Simulation summary

Compound & Case & Functional & Remark & Result \\
\hline
Sn6 cluster adsorbed on clean RuO2(110) & most stable cluster geometry obtained, surface reaction not included & PBEsol & the same calculation in r2SCAN+rVV10 missed its lab check; a larger cell may hold a lower, longer shape; the slab's magnetism may be an artefact; the flat form isn't level & binding energy per atom relative to isolated adatoms (positive = bound) -0.07 eV; energy cost of splitting off one atom as an isolated adatom -0.35 eV; energy cost of dividing into two surface-bound clusters with 4 and 2 atoms -0.33 eV; energy cost of dividing into two surface-bound clusters with 3 and 3 atoms -0.20 eV \\
HCOOH* → CHOH* + O* on Ir(211) precovered with 9.1 CO/nm² & in-plane cell area 1.09 nm² & harmonic transition-state theory on r²SCAN+rVV10//rev-vdW-DF2 & the same calculation in rev-vdW-DF2 missed its lab check on clean surfaces' barriers; the barrier may be too high, as the path starts above the reactants' lowest state & log10 of the forward rate coefficient in s⁻¹ at 200 °C -2.6; log10 of the forward rate coefficient in s⁻¹ at 300 °C 0.0; log10 of the forward rate coefficient in s⁻¹ at 400 °C 1.9; 300 °C reverse rate constant per site at unit coverages, log10(k/s⁻¹) 8.6; log10 of the reactive sticking probability at 300 °C, assuming no blocking by the layer -10.2 \\
amorphous InGaZnO4 (cooled at 3 K/ps) & Ga atom (bonded to 4 O; to 5 O without the defect; 2.46 Å from the defect) at an O vacancy holding one H (charge -1; as H on metal; the missing O was bonded to 2 Ga and 2 Zn; nearest metals Ga at 1.6 Å, Zn at 1.7 Å, Zn at 2.0 Å, Ga at 2.5 Å and Zn at 3.4 Å) & HSE06 on r²SCAN geometries & such values missed their lab check; a learned potential made the glass; it may ionize in a larger cell; metals trap two of the electrons, and in HSE06 such forms are almost never as stable as charge +1 & ⁷¹Ga QCC (C_Q) 18.5 MHz \\
amorphous indium gallium zinc oxide with an atomic ratio of In:Ga:Zn = 2:3:1 & O atom (bonded to 4 In; 2.98 Å from the defect) at an O vacancy with one H 2.5 Å away (charge -1; as H on metal; the missing O was bonded to 2 In, 1 Ga and 1 Zn; the metals nearest to the vacant site are In at 1.6 Å, Ga at 1.7 Å, Zn at 2.3 Å, In at 2.6 Å and In at 3.5 Å) & r2SCAN & not checked against measurements; a learned potential made the glass; metals trap two of the electrons, and in HSE06 such forms are almost never as stable as charge +1; without the cell's charged background, about 0.2 eV higher per unit of positive charge; with the core hole its sign may differ & O 1s XPS binding energy shift (initial-state approximation) referenced to the mean of all O sites in the defect-free film -0.63 eV; initial-state ΔBE(O 1s) vs. the same atom without the defect -0.21 eV \\